First-principles data

When Li2TiI6 (space group R-3) is calculated with rev-vdW-DF2, the reciprocal of the direction-averaged inverse hole effective mass is 0.716 m0. We ran PBEsol on Al6As5N (space group P31m, trigonal) and found that its reciprocal of the direction-averaged inverse hole effective mass is 0.299 m0, its polycrystalline shear modulus in the Voigt-Reuss-Hill approximation is 43.07 GPa, its isotropic Young's modulus in the Voigt–Reuss–Hill (VRH) scheme is 110.4 GPa, its frequency of the highest optical mode at Γ in the computed cell is 590.3 cm^-1, its energy of mixing ΔE_mix (reference states: AlN and AlAs, both in space group P63mc) is 92.08 meV/atom and its Voigt-Reuss-Hill Poisson ratio ν_VRH is 0.282. We ran r2SCAN+D3(BJ) on CdIn2Se2Te2 (space group C2, monoclinic) and found that its reciprocal of the direction-averaged inverse hole effective mass is 0.245 m0. When Cd5HgSe3Te3 (space group P3m1, trigonal) is calculated with TASK, the reciprocal of the direction-averaged inverse hole effective mass is 0.282 m0.